Calculated properties

C-type Lu2O3 (temperature: 300) was studied in Boltzmann equation in r2SCAN, where its r2SCAN direction-averaged lattice thermal conductivity κL at 300 K equals 13.8 W/mK, its lowest principal lattice thermal conductivity at 300 K from the phonon Boltzmann equation with r2SCAN force constants equals 13.81 W/mK, its ratio of maximum to minimum directional lattice thermal conductivity at 300 K from the Boltzmann transport equation with the r2SCAN functional equals 1.00, its average frequency-normalised phonon linewidth at 300 K (Boltzmann transport, r2SCAN) equals 1.25 % and its proportion of κL due to wave-like phonon tunnelling at 300 K (Boltzmann equation, r2SCAN) equals 7.49 %. In the lab, it shows a thermal conductivity of 12.2 W/(m K) (undoped). Within Boltzmann equation in r2SCAN, rhombohedral Au1 In11 Rb8 in R-3c, no. 167 (temperature: 300) is found to have a r2SCAN direction-averaged lattice thermal conductivity κL at 300 K of 0.19 W/mK, a lowest principal lattice thermal conductivity at 300 K from the phonon Boltzmann equation with r2SCAN force constants of 0.18 W/mK, a ratio of maximum to minimum directional lattice thermal conductivity at 300 K from the Boltzmann transport equation with the r2SCAN functional of 1.10, an average frequency-normalised phonon linewidth at 300 K (Boltzmann transport, r2SCAN) of 7.89 % and a proportion of κL due to wave-like phonon tunnelling at 300 K (Boltzmann equation, r2SCAN) of 45.84 %. Within Boltzmann equation in r2SCAN, ZnGeO3 in Pca21 (temperature: 300) is found to have a r2SCAN direction-averaged lattice thermal conductivity κL at 300 K of 5.35 W/mK, a lowest principal lattice thermal conductivity at 300 K from the phonon Boltzmann equation with r2SCAN force constants of 5.30 W/mK, a ratio of maximum to minimum directional lattice thermal conductivity at 300 K from the Boltzmann transport equation with the r2SCAN functional of 1.03, a mode-averaged phonon linewidth normalized by frequency at 300 K with the r2SCAN meta-GGA of 2.6 % and a proportion of κL due to wave-like phonon tunnelling at 300 K (Boltzmann equation, r2SCAN) of 19.03 %. Within Boltzmann equation in r2SCAN, RbNaCaI3Br in Pnma (temperature: 300) is found to have a r2SCAN direction-averaged lattice thermal conductivity κL at 300 K of 0.38 W/mK, a lowest principal lattice thermal conductivity at 300 K from the phonon Boltzmann equation with r2SCAN force constants of 0.21 W/mK, a ratio of maximum to minimum directional lattice thermal conductivity at 300 K from the Boltzmann transport equation with the r2SCAN functional of 3.02, an average frequency-normalised phonon linewidth at 300 K (Boltzmann transport, r2SCAN) of 6.50 % and a proportion of κL due to wave-like phonon tunnelling at 300 K (Boltzmann equation, r2SCAN) of 31.00 %. orthorhombic K2 Sn1 Zn1 in Cmcm, no. 63 (temperature: 300) was studied in Boltzmann equation in r2SCAN, where its r2SCAN direction-averaged lattice thermal conductivity κL at 300 K equals 0.85 W/mK, its lowest principal lattice thermal conductivity at 300 K from the phonon Boltzmann equation with r2SCAN force constants equals 0.77 W/mK, its ratio of maximum to minimum directional lattice thermal conductivity at 300 K from the Boltzmann transport equation with the r2SCAN functional equals 1.26, its average frequency-normalised phonon linewidth at 300 K (Boltzmann transport, r2SCAN) equals 3.70 % and its proportion of κL due to wave-like phonon tunnelling at 300 K (Boltzmann equation, r2SCAN) equals 12.00 %. monoclinic Al1 Mo1 O4 in C2/m, no. 12 (temperature: 300) was studied in Boltzmann equation in r2SCAN, where its r2SCAN direction-averaged lattice thermal conductivity κL at 300 K equals 26.2 W/mK, its lowest principal lattice thermal conductivity at 300 K from the phonon Boltzmann equation with r2SCAN force constants equals 16.01 W/mK, its ratio of maximum to minimum directional lattice thermal conductivity at 300 K from the Boltzmann transport equation with the r2SCAN functional equals 2.23, its average frequency-normalised phonon linewidth at 300 K (Boltzmann transport, r2SCAN) equals 1.08 % and its proportion of κL due to wave-like phonon tunnelling at 300 K (Boltzmann equation, r2SCAN) equals 2.41 %. Within Boltzmann equation in r2SCAN, tetragonal ordered Ga0.25Al0.75As in I-42m, no. 121 (temperature: 300) is found to have a r2SCAN direction-averaged lattice thermal conductivity κL at 300 K of 47.2 W/mK, a lowest principal lattice thermal conductivity at 300 K from the phonon Boltzmann equation with r2SCAN force constants of 46.13 W/mK, a ratio of maximum to minimum directional lattice thermal conductivity at 300 K from the Boltzmann transport equation with the r2SCAN functional of 1.04, an average frequency-normalised phonon linewidth at 300 K (Boltzmann transport, r2SCAN) of 0.30 % and a proportion of κL due to wave-like phonon tunnelling at 300 K (Boltzmann equation, r2SCAN) of 0.00 %. Within Boltzmann equation in r2SCAN, orthorhombic Ca1 O4 Ta2 in Cmm2, no. 35 (temperature: 300) is found to have a r2SCAN direction-averaged lattice thermal conductivity κL at 300 K of 34.3 W/mK, a lowest principal lattice thermal conductivity at 300 K from the phonon Boltzmann equation with r2SCAN force constants of 10.94 W/mK, a ratio of maximum to minimum directional lattice thermal conductivity at 300 K from the Boltzmann transport equation with the r2SCAN functional of 4.24, an average frequency-normalised phonon linewidth at 300 K (Boltzmann transport, r2SCAN) of 0.55 % and a proportion of κL due to wave-like phonon tunnelling at 300 K (Boltzmann equation, r2SCAN) of 0.71 %.